[r2SCAN] amorphous InGaZnO4 (cooled at 3 K/ps), Ga atom (bonded to 5 O; to 4 O without the defect; 2.37 Å from the defect) at interstitial H (charge -1; as a hydroxyl; nearest metals Ga at 2.4 Å, In at 2.7 Å, Ga at 2.7 Å, In at 2.9 Å and Ga at 3.2 Å) (remark: such values missed their lab check; a learned potential made the glass; it may ionize in a larger cell; metals trap two of the electrons, and in HSE06 such forms are almost never as stable as charge +1): quadrupole coupling C_Q of ⁷¹Ga = 20.6 MHz, field-gradient asymmetry η = 0.85
[HSE06 on r²SCAN geometries] a-In–Ga–Zn–O with cation ratio In:Ga:Zn = 1:3:2, Ga atom (bonded to 4 O; 2.71 Å from the defect) at an O vacancy holding two H (charge 0; as two H on metals; the missing O was bonded to 1 In, 1 Ga and 2 Zn; nearest metals Zn at 1.7 Å, Ga at 1.9 Å, Zn at 2.3 Å, In at 2.4 Å and Zn at 3.5 Å) (remark: such values missed their lab check; a learned potential made the glass): quadrupole coupling C_Q of ⁷¹Ga = -21.2 MHz
[LAK on r²SCAN geometries] a-In–Ga–Zn–O with cation ratio In:Ga:Zn = 1:4:1, Ga atom (bonded to 6 O; 3.15 Å from the defect) at an O vacancy holding two H (charge 0; as two H on metals; the missing O was bonded to 1 In and 2 Ga; nearest metals Ga at 2.1 Å, Ga at 2.4 Å, In at 2.5 Å, Ga at 2.9 Å and Ga at 3.3 Å) (remark: such values missed their lab check; a learned potential made the glass; the sign means little, as η is near 1): quadrupole coupling C_Q of ⁷¹Ga = -17.9 MHz
[r²SCAN with semicore states] amorphous In-Ga oxide (In:Ga = 1:1), Ga atom (bonded to 4 O at 1.86 to 1.90 Å), defect-free, quenched sample 2 (remark: such values missed their lab check; a learned potential made the glass): quadrupole coupling C_Q of ⁷¹Ga = -11.2 MHz
[r2SCAN] am-Ga2O3, Ga atom (bonded to 5 O; 3.58 Å from the defect) at an O vacancy holding one H (charge -1; as H on metal; the missing O was bonded to 3 Ga; nearest metals Ga at 1.3 Å, Ga at 1.6 Å, Ga at 2.6 Å, Ga at 3.5 Å and Ga at 3.5 Å) (remark: such values missed their lab check; a learned potential made the glass; metals trap two of the electrons, and in HSE06 such forms are almost never as stable as charge +1): quadrupole coupling C_Q of ⁷¹Ga = -11.2 MHz, field-gradient asymmetry η = 0.64
[HSE06 on r²SCAN geometries] a-In–Ga–Zn–O with cation ratio In:Ga:Zn = 2:3:1, Ga atom (bonded to 6 O; 3.78 Å from the defect) at an O vacancy holding one H (charge +1; as H on metal; the missing O was bonded to 2 In and 1 Ga; nearest metals Ga at 1.7 Å, In at 2.1 Å, In at 3.3 Å, In at 3.5 Å and Ga at 3.6 Å) (remark: such values missed their lab check; a learned potential made the glass): quadrupole coupling C_Q of ⁷¹Ga = 5.2 MHz
[r2SCAN] amorphous In-Ga mixed oxide with a molar In-to-Ga ratio of 1:5, Ga atom (bonded to 6 O at 1.85 to 2.10 Å), defect-free quenched configuration #1 (remark: such values missed their lab check; a learned potential made the glass): quadrupole coupling C_Q of ⁷¹Ga = -18.7 MHz, field-gradient asymmetry η = 0.67
[HSE06 on r²SCAN geometries] a-In–Ga–Zn–O with cation ratio In:Ga:Zn = 3:1:2, Ga atom (bonded to 4 O; 3.94 Å from the defect) at an O vacancy holding two H (charge +2; as one H on metal and a hydroxyl; the missing O was bonded to 1 In, 1 Ga and 2 Zn; nearest metals Zn at 1.7 Å, Ga at 2.0 Å, Zn at 2.1 Å, In at 3.0 Å and Ga at 3.4 Å) (remark: such values missed their lab check; a learned potential made the glass; includes a lasting rearrangement of the glass): quadrupole coupling C_Q of ⁷¹Ga = -19.2 MHz